| Compound | Symmetry | Case | Functional | Remark | Result |
|---|---|---|---|---|---|
| AlSi38BC38N2 | Pm | Sc-on-Si substitution | r2SCAN, against HSE06's band edges | - | acceptor level position above E_v 0.60 eV; deepest defect transition level, from the nearer of the VBM and CBM 0.60 eV |
| TlGeIO6 | P312 | interstitial H | r2SCAN, against HSE06's band edges | - | deepest defect transition level, from the nearer of the VBM and CBM 1.04 eV; depth of the hydrogen interstitial donor level below the conduction band edge 1.04 eV; acceptor level position above E_v 1.96 eV |
| Mg3ZnO4 | Cmmm | - | an optimally tuned hybrid (PBE-based, with a spin-orbit correction) | - | computed energy difference ΔE_g between the smallest direct and fundamental band gaps using the optimally tuned (OT) hybrid 0.06 eV |
| ScCu2 | I4/mmm | - | DFT (r2SCAN) | - | D_calc 6.42 g/cm³; cohesive energy 4.18 eV/atom; DOS at the Fermi level 0.364 per eV per atom |
| SiFBr3 | - | - | Our DFT code (PBE-D3) | - | crystal lattice energy 52.0 kJ/mol; V_mol 91.1 cm³/mol; D_calc 3.15 g/cm³ |
| Ba2Pd2H | Amm2 | - | DFT (PBEsol) | - | V/N 23 Å^3/atom |
| CuMo2N3 | P-6m2 | - | r2SCAN+rVV10 | - | D_calc 7.77 g/cm³; cohesive energy 5.56 eV/atom; DOS at the Fermi level 0.368 per eV per atom |
| CO2-V | - | - | DFT (r2SCAN) | - | net magnetic moment μ 0.0 μB per atom |
| Tl5Se2Br | I4/mcm | - | r2SCAN+rVV10 | - | net magnetic moment μ 0.0 μB per atom |
| Li2AuSn | F-43m | (111) face | DFT (r2SCAN) | - | surface energy γ 0.6 J/m2 |
| aluminum-doped GeO2 with a dopant concentration of 10^15.5 cm⁻³, annealed at 1000 °C after growth at 1000 °C, an anion share of 1 and a hydrogen partial pressure of 10^0 bar | - | - | VASP (PBEsol with hybrid band edges) | hydrogen from H2 or its compound with the anion, whichever gives it the lower chemical potential | thermal ionisation energy of the acceptor 0.313 eV |
| ordered Mg0.5Hg0.5O | R-3m | - | DFT (r2SCAN) | - | V/N 13 Å^3/atom |
| Si: silicon with 1 Ge and 1 Sb added, and 3 Si removed, in charge state −1, structure f18c18 | - | - | DFT (r2SCAN) | - | E − E_initial -1.40 eV |
| Ge(CF)2Cl2 reacting at 130°C | - | - | PySCF (B3LYP, small basis) | - | TS energy on the oxide surface 0.51 eV; reaction energy ΔE on oxide 0.29 eV; log10 of the oxide selectivity -2.60; base-10 logarithm of the coverage fraction on the slower surface -2.12 |
| Au3NbTe4 | P-43m | - | r2SCAN+rVV10 | - | V/N 30 Å^3/atom |
| pyrochlore La2Hf2O7 | - | - | r2SCAN with spin-orbit coupling, ΔSCF scaled to measurement | - | A-band (¹S_0 → ³P_1) absorption energy E_A of trivalent bismuth 4.42 eV |
| AlN: AlN with 1 Ge added, and 1 Al and 2 N removed, in charge state −1, structure 2dd49e | - | - | Our DFT code (PBEsol) | - | E − E_initial -0.75 eV |
| LuRe2SiC | Cmcm | - | DFT (r2SCAN) | - | D_calc 12.86 g/cm³; ΔE vs. competing phases 17 meV atom⁻¹; cohesive energy 6.82 eV/atom; DOS at the Fermi level 0.41 per eV per atom |
| Ba3PbNd8Pd4O20 | I4/m | spin-unpolarized | DFT (r2SCAN) | - | V/N 15 Å^3/atom |
| Sr2Cu2O5 | Pmmm | - | DFT (r2SCAN) | - | V/N 12 Å^3/atom |
| C: diamond with 1 B and 1 S added, and 4 C removed, structure 2dc042 | - | - | Our DFT code (PBEsol) | - | E − E_initial -0.96 eV |
| ZrIr5AuAl3 | I4/mmm | - | DFT (r2SCAN) | - | net magnetic moment μ 0.0 μB per atom |
| silicon (dopant: gallium, concentration: 10^19 atoms/cm³, growth temperature: 1100 °C) | - | - | VASP (PBEsol) | in holes, at the solubility limit | base-10 logarithm of the doping limit per cm³ 20.22 |
| Ta2AlB6 | P6/mmm | - | DFT (r2SCAN) | - | formation energy -0.4 eV/atom |
| CaLaH5 | P4/mmm | - | DFT (r2SCAN) | - | formation energy -0.7 eV/atom |
| beryllium-doped GaAs with a dopant concentration of 10^17.2 cm⁻³, annealed at 450 °C after growth at 575 °C, an anion share of 0.5 and a hydrogen partial pressure of 10^−1 bar | - | - | HSE (33% exact exchange) defect energies in mass action | in holes, at the solubility limit | base-10 logarithm of the doping limit per cm³ 19.47 |
| NaZnGaF6 | Pc | - | DFT (r2SCAN) | - | V/N 12 Å^3/atom |
| K2SiP2 | Ibam | (100) face | r2SCAN+rVV10 | - | surface energy γ 0.3 J/m2 |
| Pt2Ge | Fm-3m | - | DFT (r2SCAN) | - | formation energy -0.4 eV/atom |
| LiMg2TcH6 | R-3 | - | hybrid DFT (HSE06) | - | computed E_gap 3.5 eV |
| ThRhP | P-3m1 | - | DFT (r2SCAN) | - | D_calc 10.28 g/cm³; cohesive energy 6.38 eV/atom; DOS at the Fermi level 0.344 per eV per atom |
| SnO doped to 10^17 cm⁻³ with sodium and grown at 400 °C with the anion chemical potential a fraction 1 of the way from the anion-poor to the anion-rich limit | - | - | Our DFT code (r2SCAN) | - | log10 hole carrier concentration (cm-3) 19.35; thermal ionisation energy of the acceptor 0.0606 eV; decimal logarithm of the solubility in atoms per cubic centimetre 19.53; supersaturation in energy terms -0.387 eV |